Calculated properties

compound & symmetry & functional & calculated bandgap energy [eV] \\
\hline
monoclinic CuHg2Be2GaTe6 & P21, no. 4 & HSE06 with spin-orbit coupling & 1.2 \\
tetragonal Pd7Tl & P4/mmm, no. 123 & DFT (r2SCAN) & 0.0 \\
BaAg2Se2 & I4/mmm & hybrid DFT (HSE06) & 1.6 \\
cubic CaY2O4 & Fd-3m, no. 227 & r²SCANh & 5.7 \\
orthorhombic BaCu2O4 & Pnma, no. 62 & hybrid DFT (HSE06) & 2.9 \\
ZnWN2 & P63/mmc & hybrid DFT (HSE06) & 0.9 \\
monoclinic Mg2Zn5O7 & Cc, no. 9 & hybrid DFT (HSE06) & 3.1 \\
AgCdIn2V3O12 & C2/c & hybrid DFT (HSE06) & 3.7 \\